{"compound": "SrYPt2P2", "space_group": "P-3m1", "system": "(11-20) face, 4.1 Å film", "method": "HISS", "remark": "doubtful: it includes the strain energy of another functional's geometry", "surface energy [J/m2]": 1.31}
{"compound": "Ag2PdSnF8", "space_group": "P-1", "system": "(110) face, 11.2 Å film", "method": "vdW-DF-cx", "computed smallest direct gap [eV]": 0.896}
{"compound": "K2PbSeTe", "space_group": "P21/m", "method": "GW (G₀W₀@PBEsol)", "computed band gap [eV]": 1.82}
{"compound": "Ta5Ru", "space_group": "P4/mmm", "system": "(110) surface, 6.8 Å film", "method": "rev-vdW-DF2", "work function [eV]": 4.92}